Within DFT-r2SCAN, Tl₂SrO₄ [Pnma] is found to have a maximum phonon wavenumber of 541 1/cm, a DOS-weighted average phonon frequency ωav of 244 1/cm, a Debye temperature from the mean phonon frequency of 468 K, a largest phonon DOS gap of 21 1/cm, a zero-point energy (ZPE) of 45.4 meV/atom and a cV(298 K) of 0.271 kJ/(kg K).

BaLa₂Se₄ [Cmcm] was studied in r²SCAN+rVV10, where its maximum phonon wavenumber equals 221 1/cm, its zone-center wavenumber νLO of the highest longitudinal mode equals 221 1/cm, its DOS-weighted average phonon frequency ωav equals 111 1/cm, its Debye temperature from the mean phonon frequency equals 213 K, its largest phonon DOS gap equals 0 1/cm and its zero-point energy (ZPE) equals 20.7 meV/atom.

Within DFT-r2SCAN, Li₄Sr₃Ge₂N₆ [C2/m] is found to have a maximum phonon wavenumber of 787 1/cm, a zone-center wavenumber νLO of the highest longitudinal mode of 787 1/cm, a DOS-weighted average phonon frequency ωav of 350 1/cm, a Debye temperature from the mean phonon frequency of 672 K, a largest phonon DOS gap of 48 1/cm and a zero-point energy (ZPE) of 65.1 meV/atom.

C₃H₅Cl₃MnN₂ [C2/c] was studied in r²SCAN+rVV10, where its maximum phonon wavenumber equals 3281 1/cm, its DOS-weighted average phonon frequency ωav equals 925 1/cm, its Debye temperature from the mean phonon frequency equals 1775 K, its largest phonon DOS gap equals 1487 1/cm, its zero-point energy (ZPE) equals 172.1 meV/atom and its cV(298 K) equals 0.761 kJ/(kg K).